Calculated properties

Calculations on an atomically thin sheet of MoWTe$_2$Se$_2$ with optB88-vdW yield a density of states within about 0.4 eV of the Fermi level of 0.258 states/eV per atom and an energy of mixing from WMoTe4 and WMoSe4 as such sheets of -47.60 meV/atom.
Calculations on Bi$_{Te}$ (site 4 of 8) in monoclinic ordered W$_{0.5}$Mo$_{0.5}$Te$_2$ (Pm) (1 out of 16) with PBE+D3(BJ) (remark: doubtful: the k-mesh, or the interpolation on it, may be too coarse) yield a density of states within about 0.4 eV of the Fermi level of 0.353 states/eV per atom.
Calculations on cubic ordered Hf$_{0.5}$Zr$_{0.5}$Mo$_2$ (F$\bar{4}$3m) with optB88-vdW yield a density of states within about 0.4 eV of the Fermi level of 0.614 states/eV per atom.
Calculations on W$_{Re}$ in tetragonal titanium rhenium boride Ti$_2$ReB$_2$ (P4/mbm) (1 out of 6) with DFT-PBE yield a density of states within about 0.4 eV of the Fermi level of 0.306 states/eV per atom.
Calculations on tetragonal hafnium zirconium tantalum oxide HfZr$_2$TaO$_8$ (I$\bar{4}$2m) with DFT-PBEsol (remark: doubtful) yield a density of states within about 0.4 eV of the Fermi level of 0.370 states/eV per atom.
With DFT (LDA), we obtain for Nb$_{Ti}$ (site 1 of 3) in Al$_2$Ti$_5$C$_3$ MAX phase (1 out of 20) a density of states within about 0.4 eV of the Fermi level of 0.355 states/eV per atom.
Calculations on Pd$_{Pt}$ in orthorhombic Pt-Sn compound PtSn$_4$ (Ccce) (25% Pd doping) with DFT-PBE yield a density of states within about 0.4 eV of the Fermi level of 0.393 states/eV per atom.
With rev-vdW-DF2, we obtain for Ba$_{Sr}$ in C15 Pd$_2$Sr (25% Ba doping) a density of states within about 0.4 eV of the Fermi level of 0.421 states/eV per atom.
With DFT-r2SCAN, we obtain for monoclinic Ti$_3$TaGe$_2$Si$_6$ (C2) a density of states within about 0.4 eV of the Fermi level of 0.268 states/eV per atom and an energy of mixing from Ti2GeSi3 and Ta2GeSi3 in the C2 structure of -14.51 meV/atom.
Calculations on N$_{S}$ in trigonal ordered NbS$_{0.5}$Se$_{1.5}$ (P3m1) (1 out of 4) with PBE+D3(BJ) (remark: doubtful) yield a density of states within about 0.4 eV of the Fermi level of 0.666 states/eV per atom.
With DFT-PBEsol, we obtain for orthorhombic titanium niobium molybdenum nitride TiNb$_2$MoN$_4$ (Pmm2) a density of states within about 0.4 eV of the Fermi level of 0.247 states/eV per atom.
Calculations on Hf$_{Zr}$ in orthorhombic zirconium nitride ZrN (Immm) (doped with 25% hafnium and biaxially strained by +3% in the (110) plane) with DFT-PBEsol yield a density of states within about 0.4 eV of the Fermi level of 0.321 states/eV per atom.
Calculations on a neutral H interstitial in LaCu2Ge2 (I4/mmm) (25-atom cell) with DFT-r2SCAN yield a density of states within about 0.4 eV of the Fermi level of 0.229 states/eV per atom.
With DFT-r2SCAN, we obtain for N substituting for O in Ag5Pb2O6 (P-31m) (5.56% N) a density of states within about 0.4 eV of the Fermi level of 0.077 states/eV per atom.
With revPBE, we obtain for a neutral S vacancy (next to 4 Sc and 1 V) in ScVSi2S2 (P4mm) (24-atom cell) a density of states within about 0.4 eV of the Fermi level of 0.506 states/eV per atom, a spin polarisation near the Fermi level of 22.06 %, a net spin moment of the cell of 2.2 μB and a largest spin moment on one atom of 1.139 μB.
Calculations on Ge substituting for Si in CoNiSi (F-43m) (1 in 8) with DFT-PBEsol yield a density of states within about 0.4 eV of the Fermi level of 1.279 states/eV per atom, a spin polarisation near the Fermi level of -50.07 %, a net spin moment of the cell of 9.021 μB and a largest spin moment on one atom of 1.081 μB.
Calculations on trigonal tantalum niobium vanadium nitride TaNb$_3$V$_2$N$_6$ (P3m1) with WC yield a density of states within about 0.4 eV of the Fermi level of 0.175 states/eV per atom.
Calculations on Zr$_{Ta}$ in rhombohedral titanium tantalum silicide TiTaSi$_2$ (R$\bar{3}$m) (14.3% Zr doping) with DFT-PBE yield a density of states within about 0.4 eV of the Fermi level of 0.536 states/eV per atom.
With DFT-PBE, we obtain for neutral Va$_{Ti}$ (site 3 of 3) in rhombohedral Hf$_2$Ti$_3$C$_2$N$_3$ (R3m) (simulation box of 40 atoms) a density of states within about 0.4 eV of the Fermi level of 0.320 states/eV per atom.
With DFT (LDA), we obtain for neutral Ba$_{i}$ in ThCr2Si2-type Ru$_2$BaAs$_2$ (simulation box of 25 atoms) a density of states within about 0.4 eV of the Fermi level of 0.387 states/eV per atom.
Calculations on neutral Va$_{Ir}$ in trigonal iridium zinc silicide Ir$_2$ZnSi$_2$ (P$\bar{3}$m1) (simulation box of 30 atoms) with DFT-PBE yield a density of states within about 0.4 eV of the Fermi level of 0.349 states/eV per atom.
With DFT-PBEsol, we obtain for orthorhombic TiHfGe$_2$Si$_2$ (F222) a density of states within about 0.4 eV of the Fermi level of 0.344 states/eV per atom.
Calculations on rhombohedral Si$_7$C (R3) with GFN1-xTB (tight binding) yield a density of states within about 0.4 eV of the Fermi level of 0.218 states/eV per atom and an energy of mixing from Si and C in the Ia-3 structure of 57.73 meV/atom.
With DFT-PBE, we obtain for a neutral N interstitial in Ru2CoCuAl8 (P4/mmm) (24-atom cell) a density of states within about 0.4 eV of the Fermi level of 0.341 states/eV per atom.